DFT results

crystal & space group & system & functional & distance between the Zr-O neighbours that the load stretches most (at 0% shear strain) [Å] & distance between the Zr-O neighbours that the load stretches most (at 1.4% shear strain) [Å] & distance between the Zr-O neighbours that the load stretches most (at 3.5% shear strain) [Å] & distance between the Zr-O neighbours that the load stretches most (at 7% shear strain) [Å] \\
\hline
zirconia & P42/nmc & tetragonal structure, in shear on (010) along [100], other stresses relaxed & r2SCAN & 2.399 & 2.399 & 2.405 & 2.426 \\